DFT results

r2SCAN predicts that cubic ZnS (F-43m) with a 6.25% Ga fraction on the Zn sublattice (1.6×10²¹ cm⁻³) (periodic charge-neutral doping, pristine r2SCAN lattice constants, SOC not included) (remark: not checked against measurements; its carriers are neither clearly free nor bound) has a mean energy of the minority-spin Ga s level in the conduction band (above the valence band edge) of 3.13 eV, a bottom of the minority-spin Ga s level in the conduction band (above the valence band edge) of 2.98 eV, a top of the minority-spin Ga s level in the conduction band (above the valence band edge) of 3.19 eV, a filling of the minority-spin Ga s level in the conduction band of 0.0 % and a share on Ga of the minority-spin Ga s level in the conduction band of 39 %.